[r2SCAN] SrZnO [No. 129]: ρ = 5.51 g/cm3, energy relative to competing phases = 167 meV/atom, crystal binding energy relative to isolated atoms = 3.86 eV/atom, DOS(EF) = 0.14 per eV per atom
[r2SCAN] Bi2SnO6 [No. 2]: ρ = 8.59 g/cm3, energy relative to competing phases = 33 meV/atom, crystal binding energy relative to isolated atoms = 4.10 eV/atom
[r²SCAN+rVV10] MoNSeO7 [No. 14]: ρ = 3.53 g/cm3, energy relative to competing phases = 24 meV/atom, crystal binding energy relative to isolated atoms = 4.45 eV/atom
[r²SCAN+rVV10] Nb2MoO7 [No. 14]: ρ = 5.63 g/cm3, energy relative to competing phases = 2 meV/atom, crystal binding energy relative to isolated atoms = 6.65 eV/atom, DOS(EF) = 0.05 per eV per atom